DFT results

Cleavage along a (100) plane doped with Ca at Cu sites in cubic Cu in Fm-3m (3.92 Ca atoms/nm² (1 per 4 primitive surface cells), charge-neutral supercell, cleaved between atomic layers 1.79 Å apart) was studied in RPBE on rescaled r²SCAN geometries (remark: not checked against measurements), where its change in the rigid work of separation per Ca atom (from the pure crystal's) equals -0.82 eV, its peak traction (in rigid separation, estimated at r2SCAN's peak opening) equals 13.8 GPa and its relative change in the peak traction (from the pure crystal's, estimated at r2SCAN's peak opening) equals -24.5 %.